Computed values

HfZrO$_4$ (No. 7), N interstitial ($\mathrm{N_{i}}$), polar orthorhombic phase, Hf and Zr in alternate (001) planes, charge -2, spin 1/2, about C1 symmetry, nucleus: Hf with 8 O at 2.06 to 2.34 Å, 4.07 Å from the atom with the most spin / PBEsol on HSE06 geometries (remark: this charge is never the stable one; the isotropic part lacks core polarization) / ¹⁷⁷Hf Fermi contact hyperfine interaction 32.5 MHz / dipolar ¹⁷⁷Hf hyperfine coupling constant T (A∥ = a$_{iso}$ + 2T) 4.59 MHz
aqueous conversion of [MoF2(OH)4]²⁻ (octahedral, triplet) to [MoOF2(OH)2]²⁻ (trigonal bipyramidal, singlet), water gained or lost referenced to the liquid / ωB97M-V/SMD//B3LYP-D4 with no outer waters (remark: not checked against measurements) / standard ΔG at 25 °C 30.5 kJ mol⁻¹
an isolated pair of neutral Mg and Ca atoms, lowest electronic state found, head-on collision, by centre-of-mass energy / scalar-relativistic Hartree-Fock (remark: not checked against measurements) / minimum approach distance at an energy of 1000 eV 0.4188 angstrom / minimum approach distance at an energy of 3000 eV 0.2558 angstrom
amorphous In-Ga-Zn oxide (In:Ga:Zn = 3:1:2), Zn atom (bonded to 4 O; 3.54 Å from the defect) at an O vacancy (charge 0; the missing O was bonded to 2 In and 2 Zn; nearest metals Zn at 1.7 Å, In at 2.0 Å, Zn at 2.3 Å, In at 2.5 Å and In at 3.2 Å) / r2SCAN (remark: not checked against measurements; a learned potential made the glass; it may ionize in a larger cell; with the core hole its sign may differ) / Zn 1s BE shift (initial state only) vs. mean Zn BE of the defect-free film 0.39 eV / initial-state chemical shift of the Zn 1s XPS binding energy from the same atom's defect-free value 0.27 eV
loss of a C atom from CH$_3$C* to the Al/Ir-terminated IrAl(110) surface, leaving CH$_3$* + C* / rev-vdW-DF2 (remark: this method missed its lab check) / E$_{TS}$ − E$_{IS}$, with the adsorbed reactant as initial state 2.05 eV
B4 ZnO, N-N pair (NO–NO), charge -1, spin 1/2, about Cs symmetry, nucleus: Zn with 1 N at 1.94 Å and 3 O at 1.99 to 2.02 Å, 1.94 Å from the atom with the most spin, mean of 2 alike / HSE06 / ⁶⁷Zn quadrupolar coupling constant C$_Q$ -16.7 MHz / quadrupole asymmetry parameter 0.47 / net spin within the atom's Voronoi cell 0.019 electrons / s contribution to the site's PAW-sphere spin magnetisation 0.001 electrons / N$_p$↑ − N$_p$↓ in the atom's PAW sphere 0.006 electrons / atomic d spin population ρ$_d$ (PAW sphere) 0.013 electrons
wurtzite GaN with Sc on 50% of the cation sites, (0001) film at +3% biaxial strain, one quasi-random Ga24Sc24N48 cell, uniform polarization reversal through the layered hexagonal structure / r2SCAN (remark: the same calculation in r2SCAN+rVV10 missed its lab check; real films switch at far lower fields) / intrinsic switching field from the maximum slope of the energy path, forward 8.9 MV/cm / backward-switching intrinsic E$_c$, from the steepest gradient of the energy–polarization path 8.7 MV/cm
adsorbed cyclo[C(CH$_2$CH$_3$)(SiI$_3$)CHCHCHCH] on the Si-terminated NiSi$_2$(111) surface / detailed balance with unit sticking on optB88-vdW//rev-vdW-DF2 (remark: the same calculation in rev-vdW-DF2 missed its lab check on binding energies) / log10(k$_{des}$/s⁻¹) at 200 °C 7.4 / log10(k$_{des}$/s⁻¹) at 300 °C 9.6 / log10(k$_{des}$/s⁻¹) at 400 °C 11.1
Mo adatom on W(100) / transition-state theory on r2SCAN+rVV10 (remark: this method missed its lab check on barriers; the slab's magnetism may be an artefact) / rate constant k$_{hop}$(25 °C) per path, second easiest direction 1.2e-27 s⁻¹ / rate constant k$_{hop}$(100 °C) per path, second easiest direction 1.1e-19 s⁻¹ / rate constant k$_{hop}$(250 °C) per path, second easiest direction 1.3e-10 s⁻¹ / rate constant k$_{hop}$(400 °C) per path, second easiest direction 1.4e-05 s⁻¹
In$_3$AlAs$_4$ (No. 215), La dopant on an In site (LaIn), chemically ordered alloy, elemental reservoirs (Δμ$_i$ = 0 for all species) / HSE06 (remark: a hybrid suits this metal reservoir poorly; not checked against measurements) / formation energy with the Fermi level at midgap -0.80 eV / defect charge state q (E$_F$ at midgap) 0.00 e / defect formation energy at the valence band maximum (q = 0) -0.80 eV
the reaction IrF* → Ir* + F* on Ir(211) precovered with 11.0 O per nm², 1.09 nm² cell / rev-vdW-DF2 (remark: this method missed its lab check on clean surfaces' barriers; the barrier may be too high, as the path starts above the reactants' lowest state; the layer rearranges into a higher form than its reference, and a lower one may exist; the search may have missed a lower arrangement of the layer) / transition-state destabilization relative to the clean surface, both energies referenced to the gas (positive = less stable) 1.61 eV
isolated neutral Na–Co diatomic system, collision treated classically, repulsive wall only, lowest state found, as a function of relative translational energy / scalar-relativistic r2SCAN (remark: not checked against measurements) / transport cross section at 100 eV 2.68 Å² / transport cross section at 300 eV 1.52 Å² / transport cross section at 1000 eV 0.714 Å² / transport cross section at 3000 eV 0.331 Å²
tetragonal-phase ZrO$_2$ (P42/nmc) with substitutional nitrogen on 6.25% of the anion sublattice and 3.12% of oxygen sites left empty as compensating vacancies, supercell of Zr$_{32}$O$_{58}$N$_4$, σ$_{ij}$ = 0 for all components / HSE06 on r2SCAN+rVV10 geometries (remark: not checked against measurements) / theoretical VBM–CBM gap (counting any defect levels) 4.86 eV
Cu (No. 225), interstitial-substitutional B-S pair (S on the Cu site), supercell size: 108 sites / PBEsol on rescaled r2SCAN geometries (remark: not checked against measurements; the lone B has another site of nearly the same energy) / binding energy E$_b$ in the most energetically favorable arrangement identified (positive values indicate attraction) 0.523 eV
F adlayer on the Si-terminated CoSi$_2$(111) surface, supercell area of 1.12 nm² / rev-vdW-DF2 (remark: the surface itself rearranges) / Φ at 13.5 adsorbates per nm² 6.94 eV / average QTAIM (Bader) charge per adsorbate at 13.5 nm⁻² -0.83 e
regular Si-Si bond with added F near the interface of nitrided SiO2 on Si(001), 1.2 Å from interface 1 on the Si side / r2SCAN (remark: one site in one model; a metastable level in HSE06; the defect moves or rebonds away from this site; the same calculation in HSE06 missed its lab check) / trap energy E$_T$ − E$_V$ for the +1/0 transition, referenced to the Si valence band 0.58 eV / trap energy E$_T$ − E$_V$ for the 0/-1 transition, referenced to the Si valence band 0.62 eV
solution-phase reaction H$_2$O + SiH$_3$(GeH$_3$) → SiH$_3$(OH) + GeH$_4$ (solvent: water), undissociated species, c = 1 mol/L, pure H2O as implicit solvent only / ωB97M-V/C-PCM//B3LYP-D4 (remark: checked against only a few measurements) / change in Gibbs energy on reaction at 25 °C -72.0 kJ mol⁻¹
(110) surface of molybdenum with a 2×1 superstructure of oxygen in threefold hollows at half-monolayer coverage, In atom (in CH3In; bonded to C, and to 3 Mo of the surface) of reacted InMe3 (split into CH3In (on Mo) and 2 × CH3 (on Mo)), 0.89 nm⁻² coverage / r2SCAN on r2SCAN+rVV10 geometries (remark: other products may be lower) / ground-state QTAIM charge of In 0.76 e / QTAIM charge of In in the presence of the core hole, including the hole's charge 0.80 e / extra electrons in the adsorbate's Bader volumes with the core hole relative to the ground state (overestimate of charge transfer) 0.97
amorphous Ga-Zn-O with Ga:Zn = 5:1, Ga atom (bonded to 4 O; 3.57 Å from the defect) at interstitial H (charge -1; as H on metal; nearest metals Ga at 1.6 Å, Ga at 2.1 Å, Ga at 3.0 Å, Ga at 3.1 Å and Zn at 3.3 Å) / LAK on r2SCAN geometries (remark: such values missed their lab check; a learned potential made the glass; usually not the lowest form at this charge; includes a lasting rearrangement of the glass) / ⁷¹Ga NMR quadrupolar coupling parameter C_Q 15.2 MHz
CH$_3$CHCH$_2$(a) → CH$_2$CHCH$_2$(a) + H(a) on CoAl(110)-Al/Co / harmonic transition-state theory on optB88-vdW//rev-vdW-DF2 (remark: the same calculation in rev-vdW-DF2 missed its lab check on barriers) / decadic logarithm of the forward rate coefficient in s⁻¹ at 200 °C 8.0 / decadic logarithm of the forward rate coefficient in s⁻¹ at 300 °C 8.9 / decadic logarithm of the forward rate coefficient in s⁻¹ at 400 °C 9.6 / log10 of the reverse rate constant in s⁻¹ at 300 °C, per site at unit coverages 5.9 / log₁₀ of the surface reaction probability per collision from the gas phase at 300 °C 0.0
monoclinic (P21/c) HfO2 with Gd on 6.25% of the cation sites, Sc on 6.25% of the cation sites and compensating vacancies on 3.12% of the O sites, stress-free, one quasi-random Hf28Gd2Sc2O62 cell / LDA (remark: not checked against measurements) / mean optical dielectric constant 4.87
the reaction Ta((CH3)3CN)(NH)* → Ta((CH3)3CNH)N* on N-terminated ε-TaN(10-11) / harmonic transition-state theory on rev-vdW-DF2 (remark: this method missed its lab check on barriers) / decadic logarithm of the forward rate coefficient in s⁻¹ at 200 °C -6.0 / decadic logarithm of the forward rate coefficient in s⁻¹ at 300 °C -2.6 / decadic logarithm of the forward rate coefficient in s⁻¹ at 400 °C -0.2 / log10(k$_{rev}$/s⁻¹) at 300 °C -1.7
bixbyite In$_2$O$_3$ (No. 206), S dopant on an O site (SO), charge +3, spin 1/2, about C1 symmetry, nucleus: In with 4 O at 2.04 to 2.11 Å and 1 S at 2.51 Å, 2.51 Å from the atom with the most spin / HSE06 (remark: this charge is never the stable one; the isotropic part lacks core polarization) / ¹¹⁵In hyperfine A-tensor eigenvalue with the smallest absolute value -70.1 MHz / intermediate-magnitude principal value of the ¹¹⁵In hyperfine tensor -113 MHz / A(¹¹⁵In) principal value (largest in magnitude) -115 MHz
atomic H adsorbed on Al-terminated RuAl(100) precovered with 9.3 Al per nm², 1.07 nm² cell / rev-vdW-DF2 / net Bader charge of the adsorbate -0.44 e / adsorption-induced work function change -0.02 eV / top harmonic vibrational frequency of the adsorbed species 1636 1/cm
near-interface dangling-bond defect on a Si atom bonded to two other Si atoms and one O, in La-doped HfO$_2$/SiO$_2$ on (001) silicon, 0.5 Å into the Si from interface 1, the upper (001) face of Si against SiO2, total charge 0, reaction: Si• + H2 → Si-H + H / r2SCAN + harmonic transition-state theory (remark: one path at one site in one model; the released atom ends up bonded, not free; may include a change elsewhere in the stack; only H's modes are counted; no tunnelling; the same calculation in HSE06 missed its lab check) / forward H/D kinetic isotope effect at 125 °C 4.7 / forward H/D kinetic isotope effect at 400 °C 2.9
the aqueous cleavage of the Ge-H bond of GeH(SiH3)(OH)-H (a cluster model of SiGe) by OH⁻, 3 further explicit waters, etchant at 1 mol/L, associative path / ωB97M-V/SMD//B3LYP-D4 (remark: this method missed its lab check; the change with temperature is unreliable; rough, as its top isn't a saddle; ωB97M-V's barriers for Ge and SiGe are far above those from measured etch rates) / Gibbs energy of activation at 80 °C taken as the largest increase from the reactants or any preceding minimum 110.2 kJ mol⁻¹ / decadic logarithm of the Eyring–Polanyi rate per bond in s⁻¹ at 80 °C with etchant at 1 mol dm⁻³ -3.4
one V atom on free-standing graphene with a four-atom vacancy (one C plus its three nearest neighbours removed) whose 6 rim atoms each carry one H, adsorbed state, relaxed / r2SCAN+rVV10 (remark: this method missed its lab check) / out-of-plane distance from the center plane of the sheet 1.32 angstrom
α-cristobalite SiO2(101) with 4.9 NH2 per nm², band of the torsion of CH3 bonded to N (one mode per cell) at the reacting site after the step N-H* + Hf(NEtMe)4 → N-Hf(NEtMe)3* + HNEtMe, 1.6 nm² cell / rev-vdW-DF2 (remark: such values missed their lab check in r2SCAN+rVV10; one of several forms of this termination; the product may have lower forms) / harmonic vibrational frequency 293 1/cm
amorphous InGaZnO$_4$ with a low mass density of 4.75 g cm⁻³, Ga atom (neighbours O at 1.82, 1.86, 1.87 and 1.87 Å; nearest metal Ga at 2.85 Å; 4.71 Å from the defect) at an O vacancy (charge +1; the missing O was bonded to 1 In, 1 Ga and 1 Zn; nearest metals Zn at 1.9 Å, In at 2.1 Å, Ga at 2.1 Å, Ga at 3.1 Å and Zn at 3.7 Å) / HSE06 on r2SCAN geometries (remark: not checked against measurements; a learned potential made the glass; this method's Ga and In couplings were 30 to 70% too small in two measured radicals; the isotropic part lacks core polarization; this form is never the stable one in HSE06) / A$_{iso}$(⁶⁹Ga) 40.7 MHz / smallest-magnitude principal value of the ⁶⁹Ga hyperfine tensor 37.3 MHz / intermediate-magnitude ⁶⁹Ga A-tensor principal component 37.6 MHz / largest-magnitude principal value of the ⁶⁹Ga hyperfine tensor 47.2 MHz
gas-phase reaction MoOBr4 → MoOBr3 + Br / ωB97M(2)//PBE0-D3(BJ) (remark: not checked against measurements) / ΔH_298K of reaction 137.2 kJ mol⁻¹
the gas-phase reaction SnEt4 + H2S → SnEt3(SH) + C2H6 / ωB97M(2)//PBE0-D3(BJ) (remark: not checked against measurements) / ΔH_298K for the reaction -95.8 kJ mol⁻¹
β-Si$_3$N$_4$ (No. 176), Bi dopant on a Si site (BiSi), most favourable atomic arrangement for each defect charge / HSE06 (remark: not checked against measurements) / (1−/2−) level relative to the valence band maximum 4.85 eV / pressure coefficient of the energy separation from the VBM up to the (-1/-2) level 6 meV/GPa / d[E$_C$ − ε(-1/-2)]/dP 8 meV/GPa